Calculated properties

| crystal | symmetry | case | functional | remark | result | experiment |
|---|---|---|---|---|---|---|
| Na2PtI6 | R-3 | +3% [11-20] uniaxial strain | optB86b-vdW | - | calculated minimum direct band gap 1.269 eV | - |
| Zn3InAlSe3S3 | P1 | - | optB88-vdW | - | cell volume per atom 24 A^3/atom | - |
| NbPdGa | P-6m2 | - | r²SCAN | - | ΔHf -0.4 eV atom⁻¹ | - |
| Hf3NbCN3 | Immm | lattice fixed to that of Hf3ZrCN3 | GGA-PBEsol | - | electron-phonon mass enhancement parameter λ 0.799; electronic MFP λe (T = 300 K) 4.297 nm | - |
| Sr2CdIn3 | Cm | - | HISS | - | cell volume per atom 30 A^3/atom | - |
| NaAuSnSe2 | P2/c | - | GGA-PBEsol | - | bulk modulus B 27 GPa | - |
| InPS3 | C2/m | - | HSE06+D3(BJ) | - | calculated minimum direct band gap 1.774 eV; hole effective mass (harmonic mean over directions) 0.547 m0 | - |
| K2PF5 | I4mm | - | mBEEF | - | cell volume per atom 17 A^3/atom | - |
| CaInGe | C2/m | - | GGA-PBEsol | - | DOS within ~0.2 eV of EF 0.338 states/eV per atom; Voigt–Reuss–Hill shear modulus 21.46 GPa; aggregate Young's modulus Y (VRH) 56.17 GPa; ħω_p (directional average) 3.599 eV; ρ × λ (directional average) 25.71 10⁻¹⁶ Ω m²; Voigt-Reuss-Hill Poisson ratio ν_VRH 0.309 | - |
| Rb3Br2Cl | Cmcm | - | LDA | - | cell volume per atom 34 A^3/atom | - |
| ordered Ti2Mg0.5Cd0.5 | Cmmm | - | GGA-PBEsol | - | highest zone-center phonon frequency of the computed cell 301.0 1/cm; E_mix (ref. Ti2Mg and Ti2Cd, both I4/mmm) -28.12 meV/atom | - |
| YTeH | C2/m | - | rVV10 | - | average of the 4 shortest interatomic distances from the Y site 3.222 Å | - |
| B2NP | P3m1 | (10-10) biaxial strain, ε = +3% | N12 | - | cell volume per atom 9 A^3/atom | - |
| CaY2Cu2Au | I4mm | - | MACE-MPA-0 (machine-learned potential) | without LO-TO splitting | highest phonon wavenumber at q = 0 (without LO–TO splitting) 178 1/cm | - |
| LaRh2Si2N | I4/mmm | - | r²SCAN | - | ΔHf -1.3 eV atom⁻¹ | - |
| Zr3CuAu2Ga3Sn3 | P-1 | (010) biaxial strain, ε = -3% | GGA-PBEsol | - | cell volume per atom 18 A^3/atom | - |
| Sb2O2Se | I4/mmm | - | GGA-PBEsol | - | ΔHf -1.0 eV atom⁻¹ | - |
| FePt2In | P4/mmm | - | GGA-PBEsol | not the ground state | magnetization M 0.8 μB/atom | - |
| MoNiSi | Imma | - | r²SCAN | - | resistivity ρ at 300 K 45 μΩ·cm | - |
| ordered In2S0.5Se0.5 | C2/m | (001) biaxial strain, ε = +1% | r²SCAN | without LO-TO splitting | highest phonon wavenumber at q = 0 (without LO–TO splitting) 169 1/cm | - |
| ordered Hg0.75Zn0.25Te | Amm2 | - | MACE-MPA-0+D3(BJ) (machine-learned potential) | without LO-TO splitting | highest phonon wavenumber at q = 0 (without LO–TO splitting) 159 1/cm | - |
| CaLuS2 | P4/mmm | - | PET-OMAD-S (machine-learned potential) | - | C44 26.15 GPa; Voigt-Reuss-Hill Poisson ratio ν_VRH 0.288; aggregate compressional wave velocity VP 4.632 km/s; S-wave velocity of the polycrystalline material 2.528 km/s; elastic Debye temperature θD 308.0 K | - |
| CsAgTe | P-6m2 | - | GGA-PBEsol | - | electron effective mass 0.08 m0 | - |
| Ti2SiGe3 | P3m1 | on the lattice of Sn2SiGe3 | r²SCAN | - | minimum optical phonon frequency ω_min at the Γ point (imaginary modes negative) 31.54 1/cm | - |
| Y2SiS | P4/mmm | - | TM | - | cell volume per atom 23 A^3/atom | - |
| L10 NiFe | - | +3% strain along the [100] axis, no transverse cell relaxation | r²SCAN | - | DOS within ~0.2 eV of EF 0.679 states/eV per atom; avg. Fermi velocity vF 4.494 10⁵ m/s; spin polarisation in the vicinity of the Fermi level -58.82 %; maximum atom-resolved spin moment 3.009 Bohr magnetons | unstrained Fe0.5Ni0.5 (alloy, Fm-3m): ordered moment 2.6 μB (for Fe, neutron diffraction and magnetometry) |
| Pt2Pd2Te6SeS | Cm | - | optB88-vdW | doubtful: it includes the strain energy of another functional's geometry | ΔHf -0.3 eV atom⁻¹ | - |
| SrCa2Ga | P4mm | - | optPBE-vdW | - | cell volume per atom 36 A^3/atom | - |
| La2PSe | R-3m | - | PET-OMAD-S (machine-learned potential) | - | minimum optical phonon frequency ω_min at the Γ point (imaginary modes negative) 99.44 1/cm | - |
| RbO2Cl | Cmcm | - | LDA | - | one-third of the trace of the high-frequency dielectric tensor 2.838; n∞ (orientational average) 1.685 | - |
| Li2MgZnN2 | R3m | +3% shear strain between [11-20] and [1-100] | r²SCAN | without LO-TO splitting | highest phonon wavenumber at q = 0 (without LO–TO splitting) 568 1/cm | - |
| BiSbTe2S | P2/m | - | revTPSS | doubtful: it includes the strain energy of another functional's geometry | ΔHf -0.3 eV atom⁻¹ | - |